First-principles data

* Ag2CdSiS4 (space group Pmn21): DFT-PBEsol enthalpy of formation -0.48 eV per atom
* Ti4TaV3C4 (space group R3m), neutral C vacancy (next to 3 Ti and 3 V), 24-atom cell: DFT-HSE06 (remark: doubtful: the average over energy may be far from the value at the Fermi level itself, and can even change the other way) electronic DOS in a window of about ±0.4 eV centered on the Fermi energy 0.529 states/eV per atom
* Ta6CN5 (space group Amm2): OFR2 theoretical band gap 0.00 eV
* Co₃Si (space group P6₃/mmc), Ir_Si defect, 1/6 substitution: DFT-r2SCAN cell length a 4.910 Å, c-axis lattice parameter 3.945 Å, doped-site bond distance d_avg, averaged over the 12 nearest neighbours 2.463 Å, per-atom volume change ΔV/V0 1.687 %
* SnGeTe2 (space group Cm): DFT-HSE06 theoretical largest spacing between adjacent energy levels near the Fermi level 0.472 eV, theoretical E_gap (HOMO-LUMO) 0.472 eV
* MoCo8 (space group I4/mmm), (101) surface, 12.7 Å film: DFT-r2SCAN (remark: doubtful) electronic DOS in a window of about ±0.2 eV centered on the Fermi energy 0.976 states/eV per atom, spin polarization around the Fermi energy -26.53 %, maximum spin magnetic moment on a single atom 1.955 Bohr magnetons
* Be2HgZn3Te6 (space group Cm), Bi substituting for Te (site 6 of 6), 1 in 18: AM05 (remark: doubtful: it includes the strain energy of another functional's geometry) energy of substitution 1.88 eV
* Nb₈Au(100) surface (space group I4/mmm), 14.5-Å-thick slab: DFT-r2SCAN specific surface energy 2.91 J/m^2
* Ru₁₀CuRh₅Pt₄ (space group P3m1), far configuration: DFT-r2SCAN cell length a 5.432 Å, c-axis lattice parameter 21.73 Å, d_min(Cu–Cu) 7.327 Å
* La₃In₂Ga (space group P3̄m1): r²SCAN+SOC electronic DOS in a window of about ±0.2 eV centered on the Fermi energy 0.462 states/eV per atom
* IrNiO₄ (space group P2/c): HISS maximum spin magnetic moment on a single atom 1.586 Bohr magnetons
* NiWO₄ (space group P2/c): SCAN+rVV10 (remark: not the ground state) net magnetization 0.33 Bohr magnetons per atom
* Cd₃STe₂(010) surface (space group Imm2), 13.3-Å-thick slab: HISS+SOC (remark: doubtful: it includes the strain energy of another functional's geometry) specific surface energy 0.26 J/m^2
* Co4Pt3Ni (space group Immm): DFT-PBEsol longitudinal sound velocity vl (polycrystalline) 5.154 km s⁻¹, S-wave velocity of the polycrystalline material 2.721 km s⁻¹, θD from elastic constants 392.0 K
* K₂AgCuTe₂ (space group P6̄m2), Hg_Ag defect, 1/4 substitution: DFT-HSE06 theoretical largest spacing between adjacent energy levels near the Fermi level 0.528 eV, theoretical E_gap (HOMO-LUMO) 0.000 eV
* InSbSe₂(112̄0) surface (space group R3̄m), 18.7-Å-thick slab: HSEsol vacuum work function 4.20 eV